Calculated properties

Q: What does HSE06 on r2SCAN+rVV10 geometries give for wurtzite AlN with Mg on 16.7% of the cation sites and Ta on 8.33% of the cation sites ((0001) film at +3% biaxial strain, one quasi-random Al36Mg8Ta4N48 cell, lowest unconstrained path found for polarization reversal in 48 formula units)?
A: The calculated VBM–CBM gap (at the transition state) is 3.23 eV.